formula	system	theory	remark	thermodynamically stable charge state q at E_F = E_v of bixbyite In₂O₃ [e]	charge state of lowest formation energy with E_F at the CBM of In₂O₃ in the bixbyite structure [e]
N_O near the a-Al₂O₃/bixbyite In₂O₃(001) interface	2.5 Å deep in bixbyite-phase In₂O₃, relative to interface 1	HSE	one site in one model; shallow levels aren't counted	3	-1